Calculated properties

Within PBEsol+SOC, a neutral Gd antisite on the Al site in gadolinium aluminate (R-3c) (40-atom cell) (remark: doubtful) is found to have a total spin moment ms of the cell of 62.59 μ_B, a max. atomic spin moment ms of 6.743 μ_B and a maximum on-site orbital magnetic moment (absolute value) of 0.017 μ_B.
Within HSE12s, TaMo8 (I4/mmm) is found to have a D(E) averaged from about 0.2 eV below to about 0.2 eV above EF of 0.409 states/eV per atom.
Within DFT (PBEsol), InGa5Al4P6Sb4 (Cm) is found to have an atomic volume of 24.1 Å^3/atom.
Within r2SCAN+rVV10, a Co-for-Fe substitution in sodium ferrite (Pc) (1 in 8) is found to have a total spin moment ms of the cell of 1 μ_B and a max. atomic spin moment ms of 3.681 μ_B.